{"formula": "SiC", "sg": "P63mc", "case": "W on Si's site at the Si core of the basal 90° Shockley partial, 4H polytype, Burgers vector 1/3⟨1-100⟩, line along ⟨11-20⟩, glide plane (0001), core structure: glide set, with the single-period reconstruction, one defect per 12.3 Å of line", "xc": "r2SCAN", "dNN(W) at the dislocation core, q = 0 [Å]": 1.99, "q_Löwdin(W) at the dislocation core, defect charge q = 0 [e]": 0.86, "Hirshfeld-projected atomic moment of tungsten at the dislocation core for defect charge 0 [μ_B]": 1.06, "distance of the lowest-energy site from the dislocation core centre, charge state 0 [Å]": 1.2, "Voronoi excess volume, before segregation, of its most favourable core site at charge 0 [%]": 10.5}